orthorhombic Sc3Pd4Ge2Si2 (space group No. 71) by DFT-r2SCAN → electrons per atom (filled shells, Ge 4p) 3.2, band centre from the Fermi level (filled shells, Ge 4p) -2.97 eV, electrons per atom (filled shells, Si 3p) 3.0, band centre from the Fermi level (filled shells, Si 3p) -3.79 eV
rhombohedral KIBrF (space group No. 160) by r2SCAN+rVV10 → electrons per atom (filled shells, F 2p) 5.6, band centre from the valence band top (filled shells, F 2p) -3.82 eV
monoclinic KMnPO3F3 (space group No. 14) by r2SCAN+U → electrons per atom (filled shells, O 2p) 5.1, band centre from the valence band top (filled shells, O 2p) -3.51 eV, electrons per atom (filled shells, F 2p) 5.6, band centre from the valence band top (filled shells, F 2p) -4.41 eV
trigonal Eu2I3Br (space group No. 156) by r2SCAN+rVV10 → electrons per atom (filled shells, Eu 5d) 1.2, electrons per atom (filled shells, Eu 4f) 7.0, band centre from the valence band top (filled shells, Eu 4f) -0.18 eV, electrons per atom (filled shells, I 5p) 5.3, band centre from the valence band top (filled shells, I 5p) -3.80 eV, electrons per atom (filled shells, Br 4p) 5.4